Computed values

SrWO2N in P1 | r²SCAN (remark: metallic, and in good metals electrons carry most of the heat) | Pugh ratio (K/G) 1.78 | longitudinal elastic wave velocity (v_l) 6.53 km s⁻¹ | transverse speed of sound 3.70 km s⁻¹ | average acoustic velocity 4.12 km s⁻¹ | Debye temperature 527 K | theoretical minimum κ_L 1.4 W/(m·K)
Na3Sr(CO3)(PO4) in P21 | r²SCAN | Pugh ratio (K/G) 2.43 | longitudinal elastic wave velocity (v_l) 5.26 km s⁻¹ | transverse speed of sound 2.71 km s⁻¹ | average acoustic velocity 3.03 km s⁻¹ | Debye temperature 388 K | theoretical minimum κ_L 1.1 W/(m·K)
MnAsSe in Pmn21 | r²SCAN (remark: metallic, and in good metals electrons carry most of the heat) | Pugh ratio (K/G) 1.85 | longitudinal elastic wave velocity (v_l) 4.31 km s⁻¹ | transverse speed of sound 2.42 km s⁻¹ | average acoustic velocity 2.69 km s⁻¹ | Debye temperature 292 K | theoretical minimum κ_L 0.68 W/(m·K)
Na3OsO5 in P3_121 | r²SCAN | Pugh ratio (K/G) 2.07 | longitudinal elastic wave velocity (v_l) 4.15 km s⁻¹ | transverse speed of sound 2.25 km s⁻¹ | average acoustic velocity 2.51 km s⁻¹ | Debye temperature 317 K | theoretical minimum κ_L 0.87 W/(m·K)